DFT results

With r²SCAN, we obtain for Ta5VCo10 (Immm) (remark: doubtful: it relaxed to a cell whose proportions differ from the given one's by over 8%) a calculated bandgap energy of 0.00 eV. With r²SCAN, we obtain for the potassium rhenium fluoride KReF$_6$ (R$\bar{3}$m) a formation energy per atom of -2.56 eV atom⁻¹. Calculations on HfZrAg (P4/mmm) with SG4 yield a calculated bandgap energy of 0.00 eV. Calculations on the Mn-Al-Sn compound MnAl$_6$Sn$_2$ (P$\bar{6}$2m) with PBEsol+DMFT yield a largest screened d-shell local moment in the paramagnetic phase of 0.571 μ_B, a highest instantaneous on-site magnetic moment of the d electrons of 1.907 μ_B and a mass enhancement m*/m of 1.711. Calculations on ordered Sn$_{1.5}$Si$_{1.5}$Pb (P3m1) (pressurized to 1 GPa) with r²SCAN yield an a-axis lattice constant of 4.377 angstrom, a unit-cell edge length c of 14.43 angstrom, a D$_{calc}$ of 5.930 g cm⁻³, an average nearest-neighbor distance of 2.624 angstrom, a minimum distance from Pb to its nearest neighbors of 2.677 angstrom and a distance from lead to the furthest atom in its first coordination sphere of 2.910 angstrom. Calculations on the rubidium hafnium selenide Rb$_4$HfSe$_4$ (I$\bar{4}$2m) (+2.25% (001) biaxial strain) with GLLB-SC yield a calculated E$_g$ (direct) of 5.430 eV. With WC, we obtain for ZnAu$_2$SiS$_3$Se (Cm) (remark: doubtful: it includes the strain energy of another functional's geometry) a formation energy per atom of -0.27 eV atom⁻¹. Calculations on Zn$_3$MgS$_3$Te (P3m1) (shear strain of +2.25% between the [0001] and [1$\bar{1}$00] directions) with PET-MAD-S 1.6+D3(BJ) (machine-learned potential) yield an E(ε) − E(0) of 0.767 meV per atom and a shear stress σ$_s$ of 0.468 GPa. Calculations on LiAuZn2Ge (I4mm) with r²SCAN yield a mean density of states in a window of roughly ±0.2 eV centred on E$_F$ of 0.356 states/eV per atom, an elastic modulus C$_{11}$ of 32.46 GPa, an elastic modulus C$_{12}$ of 80.08 GPa, an elastic modulus C$_{13}$ of 70.62 GPa, an elastic modulus C$_{33}$ of 158.6 GPa and an elastic modulus C$_{44}$ of 10.17 GPa. With HSE, we obtain for monoclinic gallium sesquisulfide an electron band mass of 0.28 m_e. With r²SCAN, we obtain for CdCrO$_6$I (P$\bar{3}$1c) (without spin polarization) a cell volume per atom of 12.2 Å3/atom. With LDA, we obtain for the platinum gold fluoride PtAuF$_4$ (C2/m) a calculated bandgap energy of 0.00 eV. With PET-MAD-S 1.6+D3(BJ) (machine-learned potential), we obtain for the beryllium zinc sulfide Be$_2$Zn$_3$S$_5$ (R3m) a bulk modulus B of 85 GPa. Calculations on R-phase BFO (-2% (11$\bar{2}$0) biaxial strain) with GGA-PBEsol yield a calculated E$_g$ (direct) of 0.760 eV. With GGA-PBEsol, we obtain for VTaSi$_2$As$_2$ (P4mm) (+1.2% (110) biaxial strain) a cell volume per atom of 15.2 Å3/atom. Calculations on Rb2CuAgHfTe4 (C222) (at 1 GPa) with PET-OMat-S (machine-learned potential) yield a cell volume per atom of 33.0 Å3/atom. With HSE, we obtain for double perovskite NbLaCa$_2$O$_6$ (+0.5% [001] uniaxial strain) a calculated E$_g$ (direct) of 5.064 eV. Calculations on the Ca-Pt-Zn-Sn compound CaPt$_2$ZnSn (P4/nmm) with GGA-PBEsol yield a formation energy per atom of -0.68 eV atom⁻¹. Calculations on the hafnium niobium carbide HfNbC$_2$ (P4/mmm) with PBEsol+SOC yield a mean density of states in a window of roughly ±0.2 eV centred on E$_F$ of 0.308 states/eV per atom and an average electron speed at the Fermi level of 6.877 10⁵ m/s. Calculations on the Ba-Ir-In compound BaIrIn$_2$ (Cmcm) (pressurized to 1 GPa) with LDA yield a mean density of states in a window of roughly ±0.2 eV centred on E$_F$ of 0.429 states/eV per atom. Calculations on the Ta-Ti compound TaTi$_2$ (Fd$\bar{3}$m) with PBEsol+DMFT yield a calculated bandgap energy of 0.00 eV. With PET-MAD-S 1.6 (machine-learned potential), we obtain for Ga$_3$InB$_3$As$_7$ (R3m) a cell volume per atom of 19.4 Å3/atom. With PBEsol+SOC, we obtain for CeSF (cerium fluorosulfide) (P4/nmm) a mean density of states in a window of roughly ±0.2 eV centred on E$_F$ of 2.256 states/eV per atom, a max. atomic spin moment m$_s$ of 0.807 μ_B and a maximum absolute m$_{orb}$ over all atomic sites of 0.915 μ_B. In experiments on CuScO2 (R-3m), a = 3.22, c = 17.099 Å (delafossite). With HSE, we obtain for delafossite CuScO$_2$ (R$\bar{3}$m) an a-axis lattice constant of 3.229 angstrom, a unit-cell edge length c of 17.11 angstrom, a D$_{calc}$ of 4.532 g cm⁻³, an average nearest-neighbor distance of 1.908 angstrom, a minimum distance from O to its nearest neighbors of 1.837 angstrom and a distance from oxygen to the furthest atom in its first coordination sphere of 1.837 angstrom.